{"compound": "BI3", "space_group": "P63/m", "method": "r²SCAN+rVV10", "gap slope with pressure [meV/GPa]": -203, "computed gap slope with log volume [eV]": 1.60, "computed least direct gap slope with log volume [eV]": 2.46, "hydrostatic bulk modulus [GPa]": 7.9}
{"compound": "BiAsS3", "space_group": "Pnma, no. 62", "method": "r²SCAN+rVV10", "gap slope with pressure [meV/GPa]": -82.0, "computed gap slope with log volume [eV]": 1.98, "computed least direct gap slope with log volume [eV]": 1.26, "hydrostatic bulk modulus [GPa]": 24.1}
{"compound": "ThCr2Si2-type RbCo2Se2", "space_group": "I4/mmm", "method": "r²SCAN", "gap slope with pressure [meV/GPa]": -12.3, "computed gap slope with log volume [eV]": 0.49, "computed least direct gap slope with log volume [eV]": 0.34, "log moment slope with log volume": 0.25, "hydrostatic bulk modulus [GPa]": 39.9}
{"compound": "C12H10CoN8", "space_group": "P-1, no. 2", "method": "r²SCAN+rVV10", "gap slope with pressure [meV/GPa]": -23.7, "computed gap slope with log volume [eV]": 0.35, "computed least direct gap slope with log volume [eV]": 0.27, "log moment slope with log volume": -0.01, "hydrostatic bulk modulus [GPa]": 14.6}
{"compound": "rhombohedral Li3Fe2(PO4)3", "method": "r²SCAN+U", "gap slope with pressure [meV/GPa]": 14.4, "computed gap slope with log volume [eV]": -1.44, "computed least direct gap slope with log volume [eV]": -1.86, "log moment slope with log volume": 0.01, "hydrostatic bulk modulus [GPa]": 99.4}
{"compound": "CsCr(NH3)6(ClO4)2Cl2", "space_group": "R-3", "method": "r²SCAN+U+rVV10", "gap slope with pressure [meV/GPa]": 95.6, "computed gap slope with log volume [eV]": -2.09, "computed least direct gap slope with log volume [eV]": -2.10, "log moment slope with log volume": 0.03, "hydrostatic bulk modulus [GPa]": 21.9}
{"compound": "Ag4SiSe4", "space_group": "Cm, no. 8", "method": "r²SCAN", "gap slope with pressure [meV/GPa]": 14.3, "computed gap slope with log volume [eV]": -0.63, "hydrostatic bulk modulus [GPa]": 43.9}
{"compound": "Ba3MgSb2O9", "space_group": "P-3m1, no. 164", "method": "r²SCAN", "gap slope with pressure [meV/GPa]": 58.9, "computed gap slope with log volume [eV]": -7.94, "computed least direct gap slope with log volume [eV]": -7.18, "hydrostatic bulk modulus [GPa]": 135}
{"compound": "BaY2Ge3O10", "space_group": "P21/m", "method": "r²SCAN", "gap slope with pressure [meV/GPa]": 40.6, "computed gap slope with log volume [eV]": -3.78, "computed least direct gap slope with log volume [eV]": -3.27, "hydrostatic bulk modulus [GPa]": 93.2}
{"compound": "Co2FeO4", "space_group": "Imma", "method": "r²SCAN+U", "gap slope with pressure [meV/GPa]": -11.4, "computed gap slope with log volume [eV]": 2.13, "computed least direct gap slope with log volume [eV]": 1.58, "log moment slope with log volume": 0.87, "hydrostatic bulk modulus [GPa]": 186}
{"compound": "orthorhombic SiP2", "space_group": "Pnma, no. 62", "lab value": "SiP2 (phase not stated): bulk modulus = 128.4 GPa (298 K)", "method": "r²SCAN+rVV10", "gap slope with pressure [meV/GPa]": -90.0, "computed gap slope with log volume [eV]": 2.35, "computed least direct gap slope with log volume [eV]": 1.45, "hydrostatic bulk modulus [GPa]": 26.1}
{"compound": "Ba2CdReO6", "space_group": "Fm-3m, no. 225", "method": "r²SCAN", "gap slope with pressure [meV/GPa]": -2.0, "computed gap slope with log volume [eV]": 0.27, "computed least direct gap slope with log volume [eV]": 0.03, "log moment slope with log volume": 0.11, "hydrostatic bulk modulus [GPa]": 134}
{"compound": "Sr3LaCo2O8", "space_group": "Cm", "method": "r²SCAN+U", "gap slope with pressure [meV/GPa]": -0.9, "computed gap slope with log volume [eV]": 0.12, "computed least direct gap slope with log volume [eV]": 0.15, "log moment slope with log volume": 0.30, "hydrostatic bulk modulus [GPa]": 140}
{"compound": "C4H8Cl2CoO2", "space_group": "C2/c, no. 15", "method": "r²SCAN+rVV10", "gap slope with pressure [meV/GPa]": -29.1, "computed gap slope with log volume [eV]": 0.50, "computed least direct gap slope with log volume [eV]": 0.50, "log moment slope with log volume": -0.01, "hydrostatic bulk modulus [GPa]": 17.2}
{"compound": "PbCl2-type ThS2", "space_group": "Pnma, no. 62", "lab value": "bulk modulus = 195 GPa", "method": "r²SCAN", "gap slope with pressure [meV/GPa]": -52.6, "computed gap slope with log volume [eV]": 5.02, "computed least direct gap slope with log volume [eV]": 5.02, "hydrostatic bulk modulus [GPa]": 95.5}
{"compound": "NbOBr2", "space_group": "C2", "method": "r²SCAN+rVV10", "gap slope with pressure [meV/GPa]": -27.0, "computed gap slope with log volume [eV]": 0.65, "computed least direct gap slope with log volume [eV]": 1.01, "hydrostatic bulk modulus [GPa]": 24.2}